First-principles data

formula	space group	theory	bulk modulus B0 [GPa]
Nb₂PtNi	No. 123	PET-OMat-S (machine-learned potential)	201
ScNi₄Pb	No. 65	MACE-MPA-0 (machine-learned potential)	119
Na₃SrCa₂AsSb₂	No. 38	GGA-PBEsol	35
TiRuNiZn	No. 47	PET-OMat-S (machine-learned potential)	182